Simulation summary

| formula | space group | functional | result |
|---|---|---|---|
| SrCa2Mg9 | R-3m | r²SCAN | compression modulus 32 GPa |
| Sc2Ru3Al | P63/mmc | r²SCAN | magnitude of the Ru quadrupole coupling constant 73.3 MHz; highest-frequency Ru NQR line 20.1 MHz; V_zz(Al) -2.47 ×10²¹ V/m²; electric field gradient asymmetry η at the aluminum nucleus 0.00; magnitude of the Al quadrupole coupling constant 8.76 MHz; highest-frequency Al NQR line 2.63 MHz |
| HfNi4Al3 | P4/mmm | r²SCAN | imaginary part of the interband dielectric function at 3 eV 13; imaginary part of the interband dielectric function at 5 eV 10 |
| SrCa3GeSi3 | Pmm2 | r²SCAN | avg. Im ε_inter for λ from 800 to 2500 nm 7.8 |
| Zr2PdAu3Al2 | P3m1 | r²SCAN | intensity reflection coefficient at 450 nm 51 %; intensity reflection coefficient at 550 nm 48 %; intensity reflection coefficient at 633 nm 46 %; intensity reflection coefficient at 650 nm 45 % |
| C6H9BrN2O6P2 | P-1 | r²SCAN+rVV10 | elastic modulus c45 -2.7 GPa; elastic modulus c46 -6.1 GPa; elastic modulus c56 1.6 GPa |
| Li2MgPdF6 | P1 | r²SCAN + spin-orbit coupling | r²SCAN energy gap with spin-orbit interaction 1.66 eV |
| LaHfIn6 | P4/mmm | r²SCAN | avg. Bader charge (La) 1.22 e; avg. Bader charge (Hf) 1.08 e; avg. Bader charge (In) -0.38 e |
| PdAu4Zn | C2/m | r²SCAN | modulus of rigidity 20.6 GPa; Young's modulus of elasticity 59.2 GPa; Poisson's ratio 0.44; ρ 16.1 g/cm3; B 152 GPa; universal elastic anisotropy index 3.9 |
| Ca2CuO2Br2 | I4/mmm | r²SCAN+U+rVV10 | E_above_hull 0.0 meV atom⁻¹; ρ 4.38 g/cm3 |
| Rb3YPu2Te6 | C2/m | HSE06 | calculated band gap 1.96 eV |
| Na3La2NpSe6 | C2/m | r²SCAN+rVV10 | E_f -1.92 eV per atom |